Computed values

Compound	Symmetry	Functional	Result
C17H18N2O3	P-1, no. 2	r2SCAN+rVV10	minimum hydrogen–nitrogen bond distance d_min 1.01 Å; minimum carbon–hydrogen bond distance d_min 1.08 Å; minimum carbon–oxygen bond distance d_min 1.23 Å; minimum oxygen–nitrogen bond distance d_min 1.23 Å; nearest-neighbour C–C distance 1.38 Å; minimum carbon–nitrogen bond distance d_min 1.38 Å
Ag2Ga6Al	P-6m2	DFT (r2SCAN)	N(EF) 0.36 per eV per atom